Computed values

RPBE predicts that migration of Ta atoms through the bulk copper lattice (remark: the same calculation in r2SCAN missed its lab check) has a migration barrier of the pair of substitutional Ta and a vacancy on Cu sites of 0.79 eV.